## Au8ZnGa2 (P-1)
r2SCAN results
principal component of the electric field gradient at the zinc site: 5.61 ×10²¹ V/m²
asymmetry parameter of the electric field gradient at Zn: 0.35
modulus of the zinc nuclear quadrupole coupling e²Qq/h: 16.5 MHz
highest nuclear quadrupole resonance frequency of zinc: 4.85 MHz
principal component of the electric field gradient at the gallium site: -2.70 ×10²¹ V/m²
asymmetry parameter of the electric field gradient at Ga: 0.85

## plumbous oxide (Aem2)
r²SCAN + spin-orbit coupling results
spin splitting of the valence band: 0.00 meV
spin splitting of the conduction band: 170 meV

## Ca2ZnGa3 (Fmmm)
r2SCAN results
ΔEf: -0.53 eV/atom

## BaAg(SeO3)2 (C2/c)
r²SCAN shifted to the HSE06 gap results
refractive index for 589 nm light polarised parallel to the b-axis: 1.82
index of refraction at 589 nm along a principal axis tilted 23° from a: 2.10
index of refraction at 589 nm for light polarized 40° from the c-axis: 2.25

## CsPbPSe4 (P21/m)
r²SCAN+rVV10 results
per-atom electron population of the occupied Cs(5p) states: 6.0
VBM-referenced center of mass of the occupied Cs 5p partial DOS: -7.94 eV
per-atom electron population of the occupied Pb(6s) states: 2.0
VBM-referenced center of mass of the occupied Pb 6s partial DOS: -6.82 eV
per-atom electron population of the occupied Pb(6p) states: 1.5
per-atom electron population of the occupied P(3p) states: 2.9

## NaGeVS3 (P21/m)
r²SCAN+rVV10 results
ΔEf: -1.00 eV/atom

## Ca2AlMoO6 (P21/c)
r²SCAN+U results
me*: 1.90 m0

## Sc7Al3 (Immm)
r2SCAN results
partial DOS of Sc 3d states at EF per eV and Sc atom: 1.00
partial DOS of Al 3p states at EF per eV and Al atom: 0.20

## Y2CuSi (P21/m)
r2SCAN results
stiffness matrix element C44: 57.4 GPa
stiffness matrix element C55: 38.3 GPa
stiffness matrix element C66: 58.6 GPa
stiffness matrix element C15: -4.6 GPa
stiffness matrix element C25: -3.0 GPa
stiffness matrix element C35: 10.9 GPa

## PdCu5Zn4 (C2/m)
r2SCAN results
absorptive part of the interband relative permittivity at 3 eV: 8.9
absorptive part of the interband relative permittivity at 5 eV: 6.0

## Sb2Se (C2/m)
r²SCAN+rVV10 results
free-carrier plasma frequency: 6.64 eV
RMS Fermi velocity: 12.1 ×10⁵ m/s
bulk resistivity × electron mean free path: 13.8 ×10⁻¹⁶ Ω m²
lowest Drude plasma frequency: 6.01 eV
max. plasma freq.: 7.35 eV
product of resistivity and electron mean free path along the most favourable axis: 11.3 ×10⁻¹⁶ Ω m²

## SrCaCdBi2 (Cmc21)
r²SCAN+rVV10 results
dNN(Cd–Bi): 2.93 Å
dNN(Ca–Bi): 3.22 Å
dNN(Sr–Bi): 3.32 Å